formula; space group; functional; Pa spin moment magnitude (with SOC) [μB]
Cu1 Pa1 Rb1 Se3; #63; r2SCAN+rVV10; 0.89